Simulation summary

compound, space group, system, method, atomic volume [Å^3/atom]
Li2InGaSe4, I-4, at 4.5 GPa, SCAN+rVV10, 22.1
triclinic Ti4S7O, P1, -, PBEsol, 18.9
rhombohedral Hf2Ti3Pt, R-3m, -, HSE06, 18.3
rhombohedral As4Se2S, R-3m, at 1.5 GPa, r2SCAN+D3(BJ), 21.4
cubic BaSrZnSeO6, F-43m, -, HSE06, 12.1
Si4GeSn3, Pmm2, +0.8% biaxial strain in the (010) plane, HSE06, 25.7
Mg2HfZr3In6, I4mm, at 1.5 GPa, r2SCAN, 21.6
rhombohedral ordered In0.6Al0.4P0.4As0.6, R3m, +1% biaxial strain in the (0001) plane, r2SCAN, 25.5
tetragonal TaTiPd2Cu2Al2, P-4m2, -, r2SCAN, 14.5
trigonal HfMo2C3, P-3m1, -, LAK, 11.2
Ca2AsN3, Cmc21, -, PBEsol, 14.9
TiWRhGa, Imm2, -, HISS, 14.6